LiSn in P2/m
functional: DFT (r2SCAN)
remark: metallic, and in good metals electrons carry most of the heat
K/μ: 1.75
speed of sound (longitudinal): 3.63 km s⁻¹
shear wave velocity: 2.07 km s⁻¹
average speed of sound: 2.30 km s⁻¹
θ<sub>D</sub>: 250 K
κ<sub>ph</sub>,min: 0.58 W/(m·K)

tetragonal Ca<sub>8</sub>Bi<sub>5</sub>S in I-4, No. 82
functional: r²SCAN+rVV10
average volume per atom: 30.3 Å^3/atom